DFT-PBE run on CdMnTe2 (P3m1), on the lattice of CdZnTe2 finished: maximum local spin moment = 4.176 μ_B
DFT-PBEsol run on monoclinic LaLuTa2O8 (#3) finished: harmonic average of the effective mass of holes over crystal directions = 3.936 m_e